| Formula | Space group | Functional | Result |
|---|---|---|---|
| RbN2 | Immm | DFT (r2SCAN) | atomic volume 23.1 Å³ per atom |
| TiGeNbTe4 | Pm | r2SCAN+rVV10 | ρ 6.61 g/cm^3; formation energy ΔEcp relative to the most competing phases 92 meV atom⁻¹; cohesive energy per atom 4.22 eV per atom; D(EF) 0.30 per eV per atom |
| MnCo2CuAl4 | Cmmm | DFT (r2SCAN) | ρ 5.83 g/cm^3; formation energy ΔEcp relative to the most competing phases 37 meV atom⁻¹; cohesive energy per atom 4.25 eV per atom; D(EF) 0.37 per eV per atom |
| Ca3LaZrNb3O12 | Pc | DFT (r2SCAN) | max. atomic moment 0.63 μB; μ_0M_s 0.00 T; magnitude of the spin polarisation P at the Fermi energy 0.00 %; ferromagnetic stabilization energy relative to the lowest competing magnetic order -27 meV per magnetic atom |